Calculated properties

r2SCAN+rVV10 gives Sn3IrS8 in R-3m a reflectance (450 nm) of 30 %, a reflectance (550 nm) of 25 %, a reflectance (633 nm) of 25 % and a reflectance (650 nm) of 25 %.
r2SCAN+rVV10 predicts that TlAmS2 in R-3m has a volume of 27 Å³/atom.
r2SCAN shifted to the HSE06 gap predicts that SrAgP3O9 in P-1 has a refractive index at long wavelengths of 1.63, an electronic permittivity of 2.65, a refractive index at 589 nm of 1.64, a birefringence at long wavelengths of 0.026, a birefringence at 589 nm of 0.027 and a Abbe number of 73.
r2SCAN predicts that RuIrZnGa in F-43m has an absorption of a small sphere in water (400 to 700 nm) of 22 μm²/μm³ and an absorption of a small sphere in water (700 to 1350 nm) of 6.2 μm²/μm³.
r2SCAN shifted to the HSE06 gap gives Cu2ZnHfS4 in I-42m a refractive index at long wavelengths of 2.60, an electronic permittivity of 6.77, a refractive index at 589 nm of 2.82, a birefringence at long wavelengths of 0.063, a birefringence at 589 nm of 0.095 and an onset of direct absorption at 1 per μm of 2.77 eV.
r2SCAN gives Sc2Ir12Si7 in P-6 a states at the Fermi level of 0.26 per eV per atom.
r2SCAN gives LaHg3 in P63/mmc a density of 11.8 g/cm³. Experimentally, LaHg3 (P63/mmc) has a density of 12.3 g/cm³ (Ni3Sn type, hexagonal, X-ray density, calculated from measured cell).
r2SCAN+U+rVV10 gives Rb2MnInBr6 in Fm-3m a field gradient Vzz (Rb) of 0.45 ×10²¹ V/m², a field gradient's asymmetry (Rb) of 0.00, a quadrupole coupling size (Rb) of 1.45 MHz, a highest NQR line (Rb) of 0.723 MHz, a field gradient Vzz (In) of -0.79 ×10²¹ V/m² and a field gradient's asymmetry (In) of 0.00.
r2SCAN+rVV10 predicts that K2CuAsCl6 in C2 has an electrons per atom (filled shells, K 3p) of 6.0, a band centre from the valence band top (filled shells, K 3p) of -13.79 eV, an electrons per atom (filled shells, Cu 3d) of 9.8, a band centre from the valence band top (filled shells, Cu 3d) of -1.08 eV, an electrons per atom (filled shells, As 4s) of 1.6 and a band centre from the valence band top (filled shells, As 4s) of -9.72 eV.
r2SCAN gives MnCr2Se4 in C2/m an elastic constant (C46) of -1.4 GPa.
r2SCAN gives MnAl3 in Pmmn a net magnetic moment of 0.0 μB/atom.
r2SCAN predicts that NiRu3Ga4 in Pmmm has a plasma frequency of 5.03 eV, a rms Fermi velocity of 6.35 ×10⁵ m/s, a resistivity times mean free path of 13.2 ×10⁻¹⁶ Ω m², a lowest plasma frequency of 4.47 eV, a highest plasma frequency of 5.50 eV and a resistivity times mean free path along best axis of 11.4 ×10⁻¹⁶ Ω m².
r2SCAN predicts that L12 MgAg3 in Pm-3m (remark: metallic, and in good metals electrons carry most of the heat) has an electronic thermal conductivity by Wiedemann Franz at 300 K of 240 W/(m K), a bulk over shear modulus of 3.60, a longitudinal sound speed of 3.82 km/s, a transverse sound speed of 1.72 km/s, a mean sound speed of 1.94 km/s, a Debye temperature of 222 K and a minimum lattice thermal conductivity of 0.60 W/(m K).
r2SCAN+rVV10 predicts that RbBaHgBr5 in C2/c has an electrons per atom (filled shells, Br 4p) of 5.7 and a band centre from the valence band top (filled shells, Br 4p) of -0.91 eV.
r2SCAN+rVV10 gives Rb3CePr2Se6 in C2/m an other spins edge below the valence band top of 1.43 eV and an other spins edge above the conduction band bottom of 0.04 eV.
r2SCAN+U predicts that SrScPuO6 in P-31c has an electrons per atom (filled shells, Sc 3d) of 1.2, a band centre from the valence band top (filled shells, Sc 3d) of -2.25 eV, an electrons per atom (filled shells, Pu 6d) of 1.6, a band centre from the valence band top (filled shells, Pu 6d) of -3.26 eV, an electrons per atom (filled shells, Pu 5f) of 4.7 and a band centre from the valence band top (filled shells, Pu 5f) of -1.81 eV.